Calculated properties

PBE+D3(BJ) run on AuInSe2, sheet, two layers, turned 180°, Au over Se finished: lattice constant a = 4.326 Å, mean distance to the nearest neighbour = 2.581 Å, height between the outermost atoms = 10.55 Å, spacing of the two layers' centres = 6.845 Å
GGA-PBEsol run on ordered Cs0.5Rb0.5AuTe (space group P2/m), 2 + 2 superlattice finished: energy of formation = -0.63 eV/atom
GGA-PBEsol run on TaVCo6 (space group Cmme), 2 + 2 superlattice finished: net moment = 0.51 μB/atom
HSE run on platinum(IV) selenide (PtSe2), 2D sheet, two layers, parallel, Se over a deeper Se finished: electron affinity = 4.58 eV
GGA-PBE run on ordered Ba0.5Sr0.5ZrO3 (space group Fm-3m) finished: calculated band gap = 3.31 eV
r²SCAN run on Sb2Se2Te, 2D sheet, two layers, parallel, Se over Te (remark: doubtful) finished: ionization energy = 4.54 eV
PBEsol+D3(BJ) run on BiSbTe3, 2D sheet, two layers, parallel, Te over Te finished: ionization energy = 4.88 eV
r²SCAN run on Ta2MoWCN (space group P2/m), 2 + 2 superlattice finished: density of states within about 0.4 eV of the Fermi level = 0.445 states/eV per atom
GGA-PBEsol run on FeNiB2 (space group P21/m), 2 + 2 superlattice finished: mean distance from Fe to its 7 nearest neighbours = 2.096 Å, mean distance from Ni to its 7 nearest neighbours = 2.125 Å
PBEsol+D3(BJ) run on tin(IV) sulfide (SnS2), 2D sheet, two layers, parallel, S over Sn finished: calculated smallest direct gap = 1.564 eV
r²SCAN0+D4 run on Al2LaSbO6 (space group P4/mmm), 2 + 2 superlattice finished: calculated band gap = 3.96 eV
GGA-PBE run on TaTiCo4Al2 (space group P4/mmm), 2 + 2 superlattice finished: density of states within about 0.4 eV of the Fermi level = 0.807 states/eV per atom, spin polarisation near the Fermi level = 0.75 %
GGA-PBE run on Mg2TlInH6 (space group P4/mmm), 1 + 1 superlattice finished: density = 4.786 g/cm³, mean distance to the nearest neighbour = 2.169 Å, lattice constant a = 4.017 Å, lattice constant c = 8.040 Å, mean distance from Tl to its 12 nearest neighbours = 2.855 Å, mean distance from In to its 12 nearest neighbours = 2.827 Å
rev-vdW-DF2 run on ferrous bromide (FeBr2), 2D sheet, two layers, parallel, Br over a deeper Br finished: work function = 5.42 eV
HSE run on BN, sheet, two layers, parallel, N over N (remark: doubtful: the step to a band edge, which was taken from another method's bands, may not hold here) finished: calculated band gap = 5.45 eV
PBE+D3(BJ) run on NbOS, sheet (remark: doubtful) finished: work function = 5.98 eV